With vdW-DF, we obtain for FeMnZn4 (P4/mmm) (+1.6% uniaxial deformation along [100], cell otherwise fixed) a density of states within about 0.2 eV of the Fermi energy of 0.556 states/eV per atom, a spin polarization ratio near the Fermi energy of -30.55 % and a largest on-site spin moment of 3.133 μ_B.
Calculations on Zn2Si (Fm-3m) (+2% biaxial strain in the (001) plane, other dimensions held) with PET-MAD-S 1.6 (machine-learned potential) yield a strain energy Es of 6.200 meV per atom and an average in-plane normal stress (+ tensile, − compressive) of 2.879 GPa.